a-SiO2 surface at a coverage of 4.1 OH/nm², band of the O-H stretch of hydrogen-bonded OH bonded to Si (one mode per cell) at the reacting site after the step O-H* + HfCl4 → O-HfCl3* + HCl, 1.5 nm² supercell by r2SCAN+rVV10 (remark: one small patch, and a learned potential made the glass; the product may have lower forms) -> bond length averaged over the stretching bonds 0.975 Å, Cartesian spring constant between the bonded atoms along the internuclear axis 43.6 eV/Å², H···O hydrogen-bond length 1.84 Å